Simulation summary

Compound & Space group & Case & Method & ¹⁷O Fermi contact term [MHz] & Anisotropic part b of the ¹⁷O hyperfine interaction (A∥ = a_iso + 2b) [MHz] & CQ(¹⁷O) [MHz] & Integrated spin magnetization in the atom's Voronoi volume [electrons] \\
\hline
theta-aluminum(III) oxide & C2/m, #12 & Mg atom occupying an Al lattice site (Mg_Al), charge +1, spin 1, on the Al site with 6 O at a mean 1.93 Å, about Cs symmetry, nucleus: O with 3 Al at 1.76 to 1.90 Å, 2.95 Å from the atom with the most spin, mean of 2 alike & DD-PBE0 on HSE06 geometries & -2.80 & -2.44 & 2.62 & 0.025 \\
monoclinic hafnium(IV) oxide & - & complex of the O vacancy and a Sc atom occupying a Hf lattice site (V_O–Sc_Hf), charge 0, spin 1/2, on the O site with 3 Hf at a mean 2.08 Å, about C1 symmetry, nucleus: O with 3 Hf at 2.04 to 2.16 Å, 3.73 Å from the atom with the most spin & DD-PBE0 on HSE06 geometries & -7.96 & -1.42 & 1.10 & 0.035 \\
monoclinic zirconium(IV) oxide & - & complex of the H interstitial and a Cl atom occupying an O lattice site (H_i–Cl_O), charge -1, spin 1/2, on the O site with 3 Zr at a mean 2.09 Å, about C1 symmetry, nucleus: O with 4 Zr at 2.14 to 2.23 Å, 2.17 Å from the atom with the most spin & DD-PBE0 on HSE06 geometries & 0.57 & -2.85 & -0.86 & 0.035 \\